Calculated properties

| formula | symmetry | functional | calculated band gap [eV] |
|---|---|---|---|
| CsSbTe2 | R3m | r2SCAN | 0.90 |